Calculated properties

With r2SCAN+U+rVV10, we obtain for K2MnBr6 (space group P21/c) an effective density of states for holes at room temperature of 1.4e+20 cm^-3, a separation of the two highest valence bands in the VBM spin channel of 0.00 eV and a separation of the valence-band edges of the two spin channels of 0.03 eV.

Calculations on KCeSeS (space group R3m) with r2SCAN+rVV10 yield an effective density of states for holes at room temperature of 2.5e+21 cm^-3, a separation of the two highest valence bands in the VBM spin channel of 1.82 eV and a separation of the valence-band edges of the two spin channels of 1.78 eV.

With r2SCAN+rVV10, we obtain for CePmO2I2 (space group P4mm) an effective density of states for holes at room temperature of 9.2e+20 cm^-3, a separation of the two highest valence bands in the VBM spin channel of 2.42 eV and a separation of the valence-band edges of the two spin channels of 2.45 eV.

Calculations on CrIrF6 (space group R-3) with r2SCAN+U yield an effective density of states for holes at room temperature of 2.2e+20 cm^-3, a separation of the two highest valence bands in the VBM spin channel of 0.09 eV and a separation of the valence-band edges of the two spin channels of 0.16 eV.

Calculations on NaAgPuCl6 (space group P-31c) with r2SCAN+rVV10 yield an effective density of states for holes at room temperature of 3.1e+20 cm^-3, a separation of the two highest valence bands in the VBM spin channel of 0.00 eV and a separation of the valence-band edges of the two spin channels of 0.09 eV.

With r²SCAN, we obtain for La2CuRhO6 (space group R-3) an effective density of states for holes at room temperature of 1.4e+20 cm^-3, a separation of the two highest valence bands in the VBM spin channel of 0.29 eV and a separation of the valence-band edges of the two spin channels of 0.25 eV.

With r2SCAN+U, we obtain for V3O5F3 (space group Cc) an effective density of states for holes at room temperature of 5.4e+20 cm^-3, a separation of the two highest valence bands in the VBM spin channel of 0.05 eV and a separation of the valence-band edges of the two spin channels of 1.70 eV.

Calculations on CsKV2Cl8 (space group R-3) with r2SCAN+U+rVV10 yield an effective density of states for holes at room temperature of 7.7e+20 cm^-3, a separation of the two highest valence bands in the VBM spin channel of 0.00 eV and a separation of the valence-band edges of the two spin channels of 1.74 eV.

Calculations on BaCe2CuS5 (space group I4/mcm) with r²SCAN yield an effective density of states for holes at room temperature of 2e+21 cm^-3, a separation of the two highest valence bands in the VBM spin channel of 0.00 eV and a separation of the valence-band edges of the two spin channels of 0.04 eV.

Calculations on 12R-Rb2LiFeF6 with r2SCAN+U yield an effective density of states for holes at room temperature of 2.4e+21 cm^-3, a separation of the two highest valence bands in the VBM spin channel of 0.00 eV and a separation of the valence-band edges of the two spin channels of 0.50 eV.

Calculations on Rb2SrNpS4 (space group P2/m) with r2SCAN+rVV10 yield an effective density of states for holes at room temperature of 1.1e+20 cm^-3, a separation of the two highest valence bands in the VBM spin channel of 0.14 eV and a separation of the valence-band edges of the two spin channels of 0.59 eV.

With r2SCAN+U, we obtain for V2(PO4)(P2O7) (space group P-1) an effective density of states for holes at room temperature of 7.9e+20 cm^-3, a separation of the two highest valence bands in the VBM spin channel of 0.08 eV and a separation of the valence-band edges of the two spin channels of 1.82 eV.

Calculations on Rb2MnPdBr6 (space group Fm-3m) with r2SCAN+U+rVV10 yield an effective density of states for holes at room temperature of 2.9e+20 cm^-3, a separation of the two highest valence bands in the VBM spin channel of 0.00 eV and a separation of the valence-band edges of the two spin channels of 0.35 eV.

Calculations on Sr11LaFe6Mo6O36 (space group P1) with r2SCAN+U yield an effective density of states for holes at room temperature of 1.5e+20 cm^-3, a separation of the two highest valence bands in the VBM spin channel of 0.19 eV and a separation of the valence-band edges of the two spin channels of 0.06 eV.

With r2SCAN+U, we obtain for RbCoSbF6 (space group P3) an effective density of states for holes at room temperature of 5.2e+20 cm^-3, a separation of the two highest valence bands in the VBM spin channel of 0.24 eV and a separation of the valence-band edges of the two spin channels of 0.39 eV.

With r2SCAN+U, we obtain for NiCoF4 (space group Cmmm) an effective density of states for holes at room temperature of 1.9e+21 cm^-3, a separation of the two highest valence bands in the VBM spin channel of 0.00 eV and a separation of the valence-band edges of the two spin channels of 0.53 eV.

With r²SCAN, we obtain for K3Ba2AmO6 (space group C2/m) an effective density of states for holes at room temperature of 6.9e+20 cm^-3, a separation of the two highest valence bands in the VBM spin channel of 0.00 eV and a separation of the valence-band edges of the two spin channels of 0.93 eV.

Calculations on GdBrCl2 (space group C2/m) with r2SCAN+rVV10 yield an effective density of states for holes at room temperature of 7.4e+19 cm^-3 and a separation of the two highest valence bands in the VBM spin channel of 0.09 eV.

Calculations on TlCuPuSe3 (space group Cmcm) with r2SCAN+rVV10 yield an effective density of states for holes at room temperature of 1.7e+20 cm^-3, a separation of the two highest valence bands in the VBM spin channel of 0.03 eV and a separation of the valence-band edges of the two spin channels of 0.10 eV.

Calculations on PdP3O9 (space group P-1) with r²SCAN yield an effective density of states for holes at room temperature of 5.8e+20 cm^-3, a separation of the two highest valence bands in the VBM spin channel of 0.07 eV and a separation of the valence-band edges of the two spin channels of 0.71 eV.

With r²SCAN, we obtain for Ba2InPuO6 (space group P-1) an effective density of states for holes at room temperature of 1.5e+20 cm^-3, a separation of the two highest valence bands in the VBM spin channel of 0.05 eV and a separation of the valence-band edges of the two spin channels of 0.95 eV.

Calculations on Rb5Fe3O6 (space group I-42d) with r2SCAN+U yield an effective density of states for holes at room temperature of 6.1e+20 cm^-3, a separation of the two highest valence bands in the VBM spin channel of 0.00 eV and a separation of the valence-band edges of the two spin channels of 0.03 eV.

Calculations on CaNbF6 (space group C2) with r²SCAN yield an effective density of states for holes at room temperature of 8.9e+20 cm^-3.

Calculations on ZnIrF6 (space group R-3) with r²SCAN yield an effective density of states for holes at room temperature of 1.9e+21 cm^-3, a separation of the two highest valence bands in the VBM spin channel of 0.00 eV and a separation of the valence-band edges of the two spin channels of 0.28 eV.

With r2SCAN+rVV10, we obtain for Ba2UPuS6 (space group P2_1/c) an effective density of states for holes at room temperature of 9.7e+19 cm^-3, a separation of the two highest valence bands in the VBM spin channel of 0.00 eV and a separation of the valence-band edges of the two spin channels of 1.40 eV.

Calculations on PbMnBr6 (space group P-31m) with r2SCAN+U+rVV10 yield an effective density of states for holes at room temperature of 4.2e+19 cm^-3, a separation of the two highest valence bands in the VBM spin channel of 0.18 eV and a separation of the valence-band edges of the two spin channels of 0.05 eV.

With r2SCAN+U+rVV10, we obtain for KNaWBr6 (space group P-31c) an effective density of states for holes at room temperature of 1.2e+20 cm^-3, a separation of the two highest valence bands in the VBM spin channel of 0.00 eV and a separation of the valence-band edges of the two spin channels of 0.62 eV.

Calculations on BiCrTaO6 (space group Cmm2) with r2SCAN+U yield an effective density of states for holes at room temperature of 8.1e+19 cm^-3, a separation of the two highest valence bands in the VBM spin channel of 0.54 eV and a separation of the valence-band edges of the two spin channels of 0.24 eV.

With r2SCAN+U, we obtain for Li4MnSnW2O12 (space group P1) an effective density of states for holes at room temperature of 3e+20 cm^-3, a separation of the two highest valence bands in the VBM spin channel of 0.05 eV and a separation of the valence-band edges of the two spin channels of 0.20 eV.

Calculations on Tl2SrCrCl6 (space group P-1) with r2SCAN+U+rVV10 yield an effective density of states for holes at room temperature of 2.3e+20 cm^-3, a separation of the two highest valence bands in the VBM spin channel of 0.90 eV and a separation of the valence-band edges of the two spin channels of 2.00 eV.

With r²SCAN, we obtain for monoclinic Gd2Mo3O12 an effective density of states for holes at room temperature of 1.1e+21 cm^-3, a separation of the two highest valence bands in the VBM spin channel of 0.00 eV and a separation of the valence-band edges of the two spin channels of 0.02 eV.

With r2SCAN+rVV10, we obtain for NaPuCl5 (space group C2/c) an effective density of states for holes at room temperature of 1.3e+20 cm^-3, a separation of the two highest valence bands in the VBM spin channel of 0.23 eV and a separation of the valence-band edges of the two spin channels of 0.48 eV.